DFT results

InGaZnO4 [P2/m], vacancy of Ga next to interstitial H, Ga and Zn ordered in rows, charge -1, spin 1/2, about C1 symmetry, nucleus: Zn with 4 O at 1.96 to 2.00 Å, 2.0 Å from the atom with the most spin
functional: r²SCAN on HSE06 geometries
remark: this charge is never the stable one; the isotropic part lacks core polarization
⁶⁷Zn Fermi contact parameter a: -17.4 MHz
⁶⁷Zn dipolar hyperfine coupling T (A∥ = a$_{iso}$ + 2T): -2.31 MHz

ionizing electron–Sn(SH)$_4$ collision in the gas phase that yields the Sn(SH)$_3$ cation, a neutral SH fragment and 2 free electrons
functional: B2GP-PLYP-D3(BJ)//ωB97X-D3(BJ)
remark: not checked against measurements
thermodynamic energy threshold E$_{thr}$ at 0 K: 10.02 eV

gold grain-boundary diffusion along the CSL Σ5 (210)[001] symmetric tilt boundary in face-centred cubic copper
functional: DFT-PBEsol
remark: the same calculation in r2SCAN missed its lab check
diffusion barrier of the Au_CuV_Cu pair along [001]: 1.06 eV
diffusion barrier of the Au_CuV_Cu pair along [1-20]: 1.06 eV
E$_m$ of the Au interstitial/interstitialcy along [001]: 1.31 eV
E$_m$ of the Au interstitial/interstitialcy along [1-20]: 1.53 eV

CsCl-type RhAl(110) / 4 atomic planes of rock-salt TiN(001) / CsCl-type RhAl(110) junction, stack listed bottom to top, 7:10:7 surface unit cells, maximum strain 1%, twist between close-packed rows of successive crystals 9° then 9°
functional: DFT-r2SCAN
remark: an idealized interface
vertical distance between the facing atomic planes of TiN and the RhAl above it: 2.52 Å
shortest N-Al contact at the top RhAl-on-TiN interface: 2.11 Å
shortest N-Rh contact at the top RhAl-on-TiN interface: 2.24 Å
shortest Ti-Al contact at the top RhAl-on-TiN interface: 2.86 Å
shortest Ti-Rh contact at the top RhAl-on-TiN interface: 2.45 Å

α-cristobalite SiO$_2$(101) surface with a single-silanol density of 4.9 nm⁻², reaction O-H* + SiMe3Cl + H2O → O-SiMe3* + HCl + H2O (first ligand exchange), A = 1.63 nm² per surface cell
functional: transition-state theory on ωB97M-V//r²SCAN+rVV10
remark: r2SCAN+rVV10 missed its lab check on barriers
log10 k$_{ads}$→TS (k in s⁻¹) at 100 °C: -5.3
log10 k$_{ads}$→TS (k in s⁻¹) at 200 °C: -1.8
log10 k$_{ads}$→TS (k in s⁻¹) at 300 °C: 0.4
log10 k$_{ads}$→TS (k in s⁻¹) at 400 °C: 1.9

sapphire (Al$_2$O$_3$), Fe$_{i}$ defect, charge +1, spin 3/2, about Ci symmetry, nucleus: Al with 6 O at 1.84 to 2.03 Å and 1 Fe at 2.19 Å, 2.19 Å from the atom with the most spin, mean of 2 alike
functional: DFT-HSE06
²⁷Al quadrupolar coupling constant: -6.36 MHz
EFG asymmetry parameter η: 0.01
integrated spin magnetization in the atom's Voronoi volume: -0.018 electrons
s-projected spin magnetization within the atom's PAW sphere: -0.007 electrons
p-projected spin magnetization within the atom's PAW sphere: -0.008 electrons
d-orbital spin population in the atom's PAW sphere: -0.003 electrons

bare Ru(0001) surface, surface Ru atom (bonded to H and 9 Ru; level with the adsorbate-free surface's top heavy atom; one of 4 alike) beside reacted SiH3Cl (split into ClSi (on Ru) and 3 × H (on Ru)), coverage = 0.99/nm2
functional: PBEsol ΔSCF on r²SCAN+rVV10 geometries
remark: its lab check passed, but had no case like this; other products may be lower
E$_B$(Ru 3d5/2) (E$_F$ = 0, calibrated to one experimental line): 279.70 eV
binding energy offset of the ruthenium 3d5/2 photoemission peak from the substrate's own peak: -0.29 eV

Ge(001)-(2×1):Cl surface, apart from the reacting sites, reaction Ge2H6(g) → GeH3* + GeH3* (dissociative adsorption) at the two atoms of one dimer (bare Ge and bare Ge), A = 2.56 nm² per surface cell
functional: r²SCAN+rVV10
Ge-Ge distance at the transition state (a bond that the reaction forms, shorter of two): 2.60 Å
Ge-Ge distance at the transition state (a bond that the reaction forms, longer of two): 2.70 Å
TS bond length of the Ge–Ge bond that is cleaved: 2.70 Å
lower bound on the imaginary frequency of the transition state: 142 cm^-1

amorphous Ga2O3, H atom (neighbours Ga at 1.55 Å (which has 4 O); nearest O at 2.52 and 2.56 Å) at an O vacancy holding one H (charge 0; as H on metal; the missing O was bonded to 3 Ga; nearest metals Ga at 1.2 Å, Ga at 1.8 Å, Ga at 2.5 Å, Ga at 3.1 Å and Ga at 3.2 Å)
functional: HSE06 on r²SCAN geometries
remark: not checked against measurements; a learned potential made the glass; this form is never the stable one in HSE06
¹H Fermi contact hyperfine coupling: 15.1 MHz
principal ¹H hyperfine coupling constant of least magnitude: 12.7 MHz
principal value of A(¹H) with the second-largest magnitude: 13.9 MHz
principal value of A(¹H) with the largest magnitude: 18.7 MHz

pristine Mo(110), reaction Ti(NMe2)4 → C8H23N4Ti* + H* (by C-H scission; Ti(NMe2)4 = tetrakis(dimethylamido)titanium), A = 1.12 nm² per cell
functional: RPBE//r²SCAN+rVV10
remark: r2SCAN+rVV10 missed its lab check on barriers
activation energy from the adsorbed state: 0.45 eV
ΔE‡ relative to the separated reactants: 0.49 eV

Si(100)-(2×1):Cl with one Cl per dimer Si atom, one impact of a neutral 50 eV Ar atom, incident at 55° from the normal, on a line that passes 1.76 Å from Cl 1.9 Å above the top and 0.50 Å from Cl 1.9 Å above the top, slab at 0 K, depths below the host's highest atom, negative above it
functional: r²SCAN molecular dynamics
remark: one trajectory, not a mean
projectile depth d(t = 26.6 fs): -3.17 Å
projectile depth d(t = 31.1 fs): -2.95 Å
projectile depth d(t = 37.6 fs): -2.76 Å
projectile depth d(t = 66.6 fs): -3.75 Å
projectile depth d(t = 99.3 fs): -5.07 Å
projectile depth d(t = 121.6 fs): -5.97 Å

silicon substituted for aluminum at the (112)[1-10] symmetrical tilt grain boundary in theta-CuAl$_2$, substitutional at an Al site 1.9 Å from the GB plane, one solute per 0.83 nm²
functional: DFT-r2SCAN
remark: not checked against measurements
impurity segregation energy with respect to a substitutional lattice site in bulk CuAl$_2$ (negative if bound): 0.03 eV

rutile SnO$_2$(110) fluorinated to a coverage of 9.3 F atoms/nm², ligand transfer F* + AlCl(CH3)2 → CH3* + AlFCl(CH3), which hands CH3 to a top Sn atom (originally bonded to 5 O and 1 F), surface area of 1.29 nm² per cell
functional: RPBE//r²SCAN+rVV10
remark: not checked against measurements; its electronic state is in doubt; sensitive to the slab's thickness
energy of adsorption before the reaction step (negative if bound): -1.07 eV

polar orthorhombic HfO$_2$ (space group Pca2_1) with 6.25% of the cations replaced by Gd and 6.25% by Ta, stress-free cell, one SQS of composition Hf$_{28}$Gd$_2$Ta$_2$O$_{64}$, uniform +P to -P reversal, polar ↔ spacer layers
functional: r²SCAN+rVV10
remark: not checked against measurements
energy of the polarization-reversed state with respect to the starting state, for a fixed dopant arrangement: -2.2 meV per formula unit
spontaneous polarization P$_s$ (half the switched charge along c): 53.6 μC/cm²

clean beta-phase Mo$_2$N(001) substrate after CF$_2$ adsorption, adsorbed as the whole molecule, 0.69 per square nanometre
functional: r²SCAN+rVV10
remark: this method missed its lab check; the surface is metastable, as it has a lower form; at best metastable, as a reacted form is lower in r2SCAN+rVV10; a bond of the surface opens
electronic adsorption energy ΔE$_{ads}$, exothermic negative: -2.81 eV

the gas-phase reaction Al(CH3CH(CH3)O)(CH3)2 + Si(OCH3)(OSiH3)3 → Al(CH3O)(CH3)2 + Si(OSiH3)3(OCH(CH3)2), second reactant: a molecular model of a methoxy group; surface modeled: silica
functional: ωB97M-V//ωB97X-D3(BJ)
remark: not checked against measurements; the pair has a much lower bound form, so the molecule may stay on the site instead
enthalpy of reaction at 298 K: -2.9 kJ mol⁻¹
reaction free energy ΔG at 100 °C and 1 bar: 5.1 kJ mol⁻¹
reaction free energy ΔG at 200 °C and 1 bar: 6.8 kJ mol⁻¹
reaction free energy ΔG at 300 °C and 1 bar: 8.6 kJ mol⁻¹
reaction free energy ΔG at 400 °C and 1 bar: 10.2 kJ mol⁻¹

bare (-111) surface of the monoclinic polymorph of HfO$_2$, ordered monolayer of the thiol C18H38S (R-SH → RS* + H*, R = octadecyl, H* on a surface anion), molecules packed at 4.58 per nm², 2 to a cell
functional: BEEF-vdW on rev-vdW-DF2 geometries
remark: not checked against measurements; protons moved, so the layer isn't quite the equation's product
average reaction energy per adsorbate (uncoated surface and gas as reference, negative = favourable): -1.56 eV

hydrogenated a-SiCN containing 21 atom % H (Si$_{46}$N$_{32}$C$_{26}$H$_{28}$ supercell), reaction Si-C + H2O → Si-OH + H-C of one molecule with one Si-C bond, at one 1.92 Å bond picked for a low transition state, with the attacked Si bonded to 1 H, 1 N and 2 C, and the leaving C to 1 H and 3 Si at angles of 97°, 112° and 133° to the bond
functional: PBE0-D3(BJ) on r²SCAN+rVV10 geometries
remark: barely checked against measurements; the glass is a bond-switching model; other bonds change too; this glass's gap and easiest reactions may be those of defects; probably about 0.2 eV too low, to judge by coupled cluster on molecules
TS energy (relative to the isolated molecule and bare glass): 0.06 eV
reaction barrier measured from the molecule's most stable state beside the bond: 0.58 eV

Fd-3m Ge_(1−x)P_x with x = 0.781% (3.4×10²⁰ substitutional P atoms per cm³), regularly spaced neutral dopants, constrained to the pristine r2SCAN cell, no SO coupling, CBM assigned to the L point
functional: HSE06 on r²SCAN geometries
remark: not checked against measurements
rms electron–defect scattering matrix element of the dopant multiplied by supercell volume Ω, for q = 0.96 Å⁻¹ at 0.02 eV from the conduction band edge: 160 eV Å³

NH$_2$/NH-terminated amorphous Si$_3$N$_4$ (4.3 NH$_2$/nm², 4.3 NH/nm²), reaction Ru(PhEt)(Et-chd) → Ru(PhEt)* + Et-chd (Ru(PhEt)(Et-chd) = (1-ethyl-1,4-cyclohexadiene)(ethylbenzene)ruthenium) at a full inhibitor layer of butanal (bound by butanal → C4H8O*; 0.9 per nm²), 1.16 nm² slab cell, gas phase at 10 Pa
functional: transition-state theory on rev-vdW-DF2//r²SCAN+rVV10
remark: not checked against measurements; from a constrained structure, not a true saddle; its edge-sharing tetrahedra may be unusually reactive; one patch of a glass that a learned potential made; the slab has a lower form; with estimated vibrations
Arrhenius activation energy for reaction from the adsorbed state (250 °C): 1.73 eV
common logarithm of the forward reaction rate coefficient (per second, from the adsorbed state) at 250 °C: -0.7
log10 of the reactive uptake coefficient at 250 °C: -17.2

bond scission of adsorbed CCHCH$_2$CCCH$_2$CH$_2$CHO that gives CCHCH$_2$CCCH$_2$CH$_2$CO* and H* on iridium (211)
functional: harmonic transition-state theory on RPBE//rev-vdW-DF2
base-10 logarithm of the forward reaction rate constant in s⁻¹ at 200 °C: 9.2
base-10 logarithm of the forward reaction rate constant in s⁻¹ at 300 °C: 9.9
base-10 logarithm of the forward reaction rate constant in s⁻¹ at 400 °C: 10.4
lg(k$_{rev}$/s⁻¹) at 300 °C, site-normalised, unit coverages: 1.1

the gas-phase dissociation MoOCl(OEt) → MoO(OEt) + Cl
functional: PBE0-D3(BJ)//ωB97X-D3(BJ)
remark: not checked against measurements
BDE at 0 K: 4.31 eV

two-atom system of uncharged Al and Pb in free space, lowest-lying state found, measured from the free-atom dissociation limit
functional: scalar-relativistic Hartree-Fock
remark: not checked against measurements; lacks spin-orbit coupling, which matters here
V(r = 1.6 Å): 13.26 eV
V(r = 1.8 Å): 6.195 eV
V(r = 2 Å): 2.383 eV
V(r = 2.2 Å): 0.244 eV
V(r = 2.4 Å): -0.771 eV

CH-covered Al-terminated γ-TiAl(110), in-plane cell area 1.37 nm²
functional: rev-vdW-DF2
remark: not checked against measurements; the surface itself rearranges
average formation energy per adsorbate with respect to CH$_4$ and H$_2$ gases, 8.8 adsorbates/nm²: 1.13 eV

orthorhombic Si$_2$ON$_2$ [Cmc2$_1$], Cl$_{O}$ defect, best-case growth conditions for incorporation, μ_Cl = -1.86 eV and μ_O = -4.66 eV with the elemental standard states as zero
functional: r²SCAN with HSE06 band edges
remark: not converged with the cell's size; not checked against measurements
charge-state +1 formation energy (E$_F$ at the VB maximum): -1.22 eV
charge-state 0 formation energy (E$_F$ at the VB maximum): 3.72 eV
charge-state -1 formation energy (E$_F$ at the VB maximum): 6.90 eV
formation energy with the Fermi level at midgap: 2.09 eV

gas-phase dissociation HfCp2(OMe)⁻ → HfCp2⁻ + OCH3
functional: ωB97M-V//ωB97X-D3(BJ)
remark: not checked against measurements; more diffuse functions might bind the anion more; the ion is at best metastable
ΔE of dissociation at 0 K: 4.93 eV

the gas-phase ion-pair formation e⁻ + CFClBr → CFCl⁺ + Br⁻ + e⁻
functional: B2GP-PLYP-D3(BJ)//ωB97X-D3(BJ)
remark: not checked against measurements
thermodynamic energy threshold E$_{thr}$ at 0 K: 8.65 eV

porous low-k organosilicate glass (SiCOH) with two methyl groups per three Si atoms (simulated as Si$_{27}$C$_{18}$O$_{45}$H$_{54}$), reaction Si-CH3 + HCl → Si-Cl + CH4 of one molecule with one Si-CH3 bond, attack on Si bonded to 3 O and 1 C, cleaving one 1.84 Å bond to C that carries 3 H and 1 Si, at 110°, 111° and 111° to that bond, site chosen for low product energy
functional: transition-state theory on r²SCAN+rVV10
remark: not checked against measurements; the glass is a bond-switching model; may be several orders of magnitude too high; no tunnelling or back reaction
intrinsic rate constant at 25 °C with the molecule in place at the bond (log10 of the value in s⁻¹): -22.1
reaction rate per bond at 25 °C in equilibrium with a gas reservoir at 1 bar (log10 of the value in s⁻¹): -22.6

hydrogen interstitial defect in amorphous In-Ga-Zn oxide of metal composition In:Ga:Zn = 1:1:2, 162-atom supercell, sample 8
functional: HISS
remark: a learned potential made the glass; not checked against measurements
(+1/-1) transition level below the conduction band minimum (most stable site for each charge state, hydride only for charge -1): -0.33 eV
trap depth below E$_C$ of the (+1/-1) level, with the energetically preferred site taken for each charge: -0.13 eV

orthorhombic NiSi [Pnma], V$_{Si}$-mediated B$_{Si}$ diffusion, path: the lowest for long-range travel along one line
functional: DFT-r2SCAN
remark: a rival form or path lies close; not checked against measurements
pressure derivative of the migration barrier, dE_m/dP: 3.1 Å³
dE_m/dε for in-plane biaxial strain, (001) plane (ε > 0 in tension): -3 meV/%
strain coefficient of the migration energy under uniaxial tension along [100]: -41 meV/%

metal-insulator-metal stack (amorphous Al$_2$O$_3$, W(110) electrodes, O excess of 6.2 atoms/nm²), W atom (bonded to 1 O at 2.04 Å and 10 W at 2.62 to 3.27 Å; bonded to the added O; 2.2 Å into the electrode from the electrode's outer plane) at interstitial O (3.3 Å into the electrode from the electrode's outer plane) in a stack
functional: LAK ΔSCF on r²SCAN geometries
remark: atoms' shifts narrowly missed their lab check; one small model of the interface; the stack has a lower, rebuilt form
change in the same atom's W 4f binding energy on introducing the defect: 0.21 eV

zinc-blende Si$_{0.5}$Ge$_{0.5}$ [F-43m], N$_{Si}$ defect, an ordered alloy, charge 0, spin 1/2, about Td symmetry, nucleus: Ge with 4 Si at 2.40 to 2.41 Å, 8.05 Å from the atom with the most spin, mean of 12 alike
functional: DD-PBE0 on HSE06 geometries
remark: rough, as it's sensitive to the k-mesh; the isotropic part lacks core polarization
a$_{iso}$(⁷³Ge): -4.98 MHz
b(⁷³Ge) (hyperfine tensor with A∥ = a + 2b): -0.09 MHz